First-principles data

## monoclinic NaAlAsO4F (space group C2/c, No. 15), neutral helium interstitial (He_i), supercell of 32 atoms
HSE06 results
calculated widest band gap in the vicinity of the Fermi level: 5.995 eV
calculated electronic gap between occupied and empty levels: 5.995 eV

## tetragonal LaTi2Ga4 (100) surface (space group I4/mmm, No. 139), thickness t = 10.3 Å
HSE06 results
remark: doubtful: it includes the strain energy of another functional's geometry
E_surf: 1.49 J/m2

## cubic TaV2Ru (space group F-43m, No. 216), neutral vacant vanadium site (Va_V) (next to 4 Ru and 4 V), 32-site supercell, all Δμ = 0 relative to the elemental phases
r2SCAN results
formation energy E_f: 4.04 eV

## rhombohedral Sc2InGaO6 (space group R-3, No. 148)
PBEsol results
effective mass of electrons: 0.45 m_0